With GFN1-xTB (tight binding), we obtain for CuPt8 [No. 139] a C44 of 12.49 GPa, a Poisson's ratio (Voigt–Reuss–Hill average) of 0.458, a longitudinal acoustic velocity (polycrystalline average) of 3.320 km s⁻¹, a polycrystalline transverse sound velocity of 0.922 km s⁻¹ and an elastic Debye temperature θ_D of 122.2 K.
Calculations on Ga3Ir4FeLa2 [No. 115] with PET-OMat-S (machine-learned potential) (remark: not the ground state) yield a C44 of 33.17 GPa, a Poisson's ratio (Voigt–Reuss–Hill average) of 0.379, a longitudinal acoustic velocity (polycrystalline average) of 3.918 km s⁻¹, a polycrystalline transverse sound velocity of 1.731 km s⁻¹ and an elastic Debye temperature θ_D of 218.2 K.
Calculations on Al2InAg3Se6 [No. 82] with PET-MAD-S 1.6 (machine-learned potential) yield a C44 of 21.54 GPa, a Poisson's ratio (Voigt–Reuss–Hill average) of 0.360, a longitudinal acoustic velocity (polycrystalline average) of 3.768 km s⁻¹, a polycrystalline transverse sound velocity of 1.763 km s⁻¹ and an elastic Debye temperature θ_D of 200.2 K.
With PET-OMat-S (machine-learned potential), we obtain for MnPdRhFe [No. 119] (remark: doubtful: it relaxed to a cell whose proportions differ from the given one's by over 8%) a C44 of 90.07 GPa, a Poisson's ratio (Voigt–Reuss–Hill average) of 0.363, a longitudinal acoustic velocity (polycrystalline average) of 4.644 km s⁻¹, a polycrystalline transverse sound velocity of 2.151 km s⁻¹ and an elastic Debye temperature θ_D of 297.4 K.
Calculations on SnNBr [R-3m] with DFT-LDA (remark: doubtful: the cell is unstable against strain in DFT) yield a C44 of 10.02 GPa and a Poisson's ratio (Voigt–Reuss–Hill average) of 0.409.
Calculations on Nb2Ga [I4/mmm] with PET-OMAD-S (machine-learned potential) yield a C44 of 52.22 GPa, a Poisson's ratio (Voigt–Reuss–Hill average) of 0.342, a longitudinal acoustic velocity (polycrystalline average) of 5.132 km s⁻¹, a polycrystalline transverse sound velocity of 2.513 km s⁻¹ and an elastic Debye temperature θ_D of 327.9 K.
Calculations on MnMgSi [No. 129] with PET-OMat-S (machine-learned potential) yield a C44 of 50.11 GPa, a Poisson's ratio (Voigt–Reuss–Hill average) of 0.263, a longitudinal acoustic velocity (polycrystalline average) of 6.441 km s⁻¹, a polycrystalline transverse sound velocity of 3.653 km s⁻¹ and an elastic Debye temperature θ_D of 485.0 K.
Calculations on Mg3WPd12 [P4/mmm] with SevenNet-l3i5 (machine-learned potential) yield a C44 of 67.58 GPa, a Poisson's ratio (Voigt–Reuss–Hill average) of 0.348, a longitudinal acoustic velocity (polycrystalline average) of 4.520 km s⁻¹, a polycrystalline transverse sound velocity of 2.184 km s⁻¹ and an elastic Debye temperature θ_D of 292.6 K.
Calculations on Ni5PdPt4 [No. 123] with EAM (force field) yield a C44 of 86.58 GPa, a Poisson's ratio (Voigt–Reuss–Hill average) of 0.372, a longitudinal acoustic velocity (polycrystalline average) of 4.227 km s⁻¹, a polycrystalline transverse sound velocity of 1.910 km s⁻¹ and an elastic Debye temperature θ_D of 274.9 K.
With MACE-MPA-0 (machine-learned potential), we obtain for CoTiHfSi2 [No. 119] a C44 of 29.25 GPa and a Poisson's ratio (Voigt–Reuss–Hill average) of 0.406.
Calculations on AlHf4C2Se [No. 187] with PET-MAD-S 1.6 (machine-learned potential) yield a C44 of 126.1 GPa, a Poisson's ratio (Voigt–Reuss–Hill average) of 0.181, a longitudinal acoustic velocity (polycrystalline average) of 5.170 km s⁻¹, a polycrystalline transverse sound velocity of 3.227 km s⁻¹ and an elastic Debye temperature θ_D of 419.3 K.
Calculations on Li3Ge [No. 225] with GGA-PBEsol yield a C44 of 46.52 GPa and a Poisson's ratio (Voigt–Reuss–Hill average) of 0.205.
With PET-OMAD-S (machine-learned potential), we obtain for Al2YIn2N5 [No. 119] a C44 of 40.75 GPa, a Poisson's ratio (Voigt–Reuss–Hill average) of 0.345, a longitudinal acoustic velocity (polycrystalline average) of 6.366 km s⁻¹, a polycrystalline transverse sound velocity of 3.095 km s⁻¹ and an elastic Debye temperature θ_D of 432.5 K.
With GGA-PBEsol, we obtain for ZnIrBa2O6 [No. 225] a C44 of 76.27 GPa, a maximum site-projected spin moment of 1.280 Bohr magnetons, a Poisson's ratio (Voigt–Reuss–Hill average) of 0.310, a longitudinal acoustic velocity (polycrystalline average) of 5.298 km s⁻¹, a polycrystalline transverse sound velocity of 2.781 km s⁻¹ and an elastic Debye temperature θ_D of 393.1 K.
With MACE-MPA-0 (machine-learned potential), we obtain for Tl2Co2Ir2ZrHf [No. 115] a C44 of 87.43 GPa, a Poisson's ratio (Voigt–Reuss–Hill average) of 0.394, a longitudinal acoustic velocity (polycrystalline average) of 3.847 km s⁻¹, a polycrystalline transverse sound velocity of 1.611 km s⁻¹ and an elastic Debye temperature θ_D of 211.7 K.
Calculations on Cr3Ta2 [No. 139] with SevenNet-0 (machine-learned potential) yield a C44 of 8.28 GPa and a Poisson's ratio (Voigt–Reuss–Hill average) of 0.454.
Calculations on Re7Nb6 [No. 166] with PET-OMat-S (machine-learned potential) yield a C44 of 59.15 GPa, a Poisson's ratio (Voigt–Reuss–Hill average) of 0.371, a longitudinal acoustic velocity (polycrystalline average) of 4.978 km s⁻¹, a polycrystalline transverse sound velocity of 2.252 km s⁻¹ and an elastic Debye temperature θ_D of 294.1 K.
Calculations on half-Heusler PbNiTi with GGA-PBEsol yield a C44 of 55.32 GPa, a Poisson's ratio (Voigt–Reuss–Hill average) of 0.295, a longitudinal acoustic velocity (polycrystalline average) of 4.583 km s⁻¹, a polycrystalline transverse sound velocity of 2.471 km s⁻¹ and an elastic Debye temperature θ_D of 315.2 K.
Calculations on In2Ni2Mg3 [No. 166] with MACE-MPA-0 (machine-learned potential) yield a C44 of 24.54 GPa, a Poisson's ratio (Voigt–Reuss–Hill average) of 0.299, a longitudinal acoustic velocity (polycrystalline average) of 4.162 km s⁻¹, a polycrystalline transverse sound velocity of 2.230 km s⁻¹ and an elastic Debye temperature θ_D of 282.4 K.
With r²SCAN, we obtain for Co12LaB6 [No. 166] (remark: doubtful) a C44 of 128.5 GPa, a Poisson's ratio (Voigt–Reuss–Hill average) of 0.259, a longitudinal acoustic velocity (polycrystalline average) of 6.864 km s⁻¹, a polycrystalline transverse sound velocity of 3.914 km s⁻¹ and an elastic Debye temperature θ_D of 601.5 K.
Calculations on Ni2PtRu7 [No. 156] with PET-OMat-S (machine-learned potential) yield a C44 of 99.14 GPa, a Poisson's ratio (Voigt–Reuss–Hill average) of 0.298, a longitudinal acoustic velocity (polycrystalline average) of 5.846 km s⁻¹, a polycrystalline transverse sound velocity of 3.136 km s⁻¹ and an elastic Debye temperature θ_D of 438.1 K.
With PET-MAD-S 1.6 (machine-learned potential), we obtain for In3BP4 [No. 160] a C44 of 31.39 GPa, a Poisson's ratio (Voigt–Reuss–Hill average) of 0.328, a calculated Vickers hardness (empirical relation) of 4.510 GPa, a longitudinal acoustic velocity (polycrystalline average) of 5.093 km s⁻¹, a polycrystalline transverse sound velocity of 2.580 km s⁻¹ and an elastic Debye temperature θ_D of 306.5 K.
With PET-MAD-S 1.6 (machine-learned potential), we obtain for HgPb4Te5 [No. 139] a C44 of 10.66 GPa and a Poisson's ratio (Voigt–Reuss–Hill average) of 0.286.
Calculations on RuCs2F6 [No. 164] with BLYP yield a C44 of 6.74 GPa, a maximum site-projected spin moment of 1.474 Bohr magnetons, a Poisson's ratio (Voigt–Reuss–Hill average) of 0.338, a longitudinal acoustic velocity (polycrystalline average) of 2.647 km s⁻¹, a polycrystalline transverse sound velocity of 1.309 km s⁻¹ and an elastic Debye temperature θ_D of 160.3 K.